Simulation summary

Ba5Sb [C2/m] | r2SCAN meta-GGA | mean Ba Bader volume 57.6 Å3 | mean Sb Bader volume 58.9 Å3
Zn5Ge [Cmmm] | r2SCAN meta-GGA | mean Zn Bader volume 14.4 Å3 | mean Ge Bader volume 19.1 Å3